DFT results

phonons at Γ and the response to a field (r2SCAN+rVV10) gives the zinc beryllium sulfide ZnBe2S3 (Fdd2, No. 43) a static relative permittivity supplied to AMSET of 7.7 and an effective energy of the polar optical phonons of 58 meV.
phonons at Γ and the response to a field (r2SCAN) gives the bismuth gallium oxide Bi2Ga4O9 (P21212, No. 18) (temperature: 900, bands: hse06, carriers: electrons, doping: 19) a static relative permittivity supplied to AMSET of 16.1 and an effective energy of the polar optical phonons of 52 meV.